Computed values

formula & case & method & remark & adsorption energy (negative if bound) [eV] & change in adsorption energy from the clean surface (positive if weaker) [eV] \\
\hline
NO adsorbed on C$_{2}$H$_{5}$-precovered Ru(0001) with 4.9 C$_{2}$H$_{5}$ per nm² & in-plane cell area 1.02 nm² & rev-vdW-DF2 & this method missed its lab check on clean surfaces; the layer has a lower arrangement that the search missed; the search may have missed a lower arrangement of the layer & -2.95 & -0.09 \\